Computed values

Pd3Cu2Ag in P4/mmm, #123; r2SCAN; average Bader volume of Pd: 15.9 Å3; average Bader volume of Cu: 10.9 Å3; average Bader volume of Ag: 15.6 Å3